DFT results

We ran r2SCAN+rVV10 on a polar Pca2_1 Hf0.5Zr0.5O2(001) slab between the O faces of two RuO2(100) electrodes shorted together (8 cation planes thick, ordered alloy, rutile RuO2 strained to fit the film, abrupt single-domain model, polarization counted from cubic fluorite, with 1/2 O removed and 1/2 N added for each outermost cation at its top interface, polarized away from the top interface) (remark: not checked against measurements; an electrode reconstructed; an energy is sensitive to spin; the reference film became distorted at an interface; includes any change in the interface's reconstruction) and found that its energy change from the stoichiometric interface (relative to O2 and N2 at 0 K, uncorrected) is 2.52 eV per O replaced.
When a shorted capacitor of polar (Pca21) ZrO2 (001) between W(110) electrodes (8 cation planes thick, bcc W strained to fit the film, abrupt single-domain model, polarization counted from cubic fluorite, with 1/2 O removed and 1/2 F added for each outermost cation at its top interface, polarized away from the top interface) is calculated with PBEsol with a finer k-mesh on r2SCAN+rVV10 geometries (remark: not checked against measurements; includes any change in the interface's reconstruction), the energy change from the stoichiometric interface (relative to O2 and F2 at 0 K, uncorrected) is 0.49 eV per O replaced.